one H₂S molecule + free-standing holey graphene (six-atom ring vacancy, 6 rim atoms each decorated with a single H) by transition-state theory on rev-vdW-DF2 on r2SCAN+rVV10 geometries (remark: not checked against measurements; rough, by a factor of ten or more; no tunnelling) -> log10(k/s⁻¹) for crossing the permeation barrier, per pore, from the gas at 1 bar and 25 °C -44.1, log10(k/s⁻¹) for crossing the permeation barrier, per pore, from the gas at 1 bar and 400 °C -17.3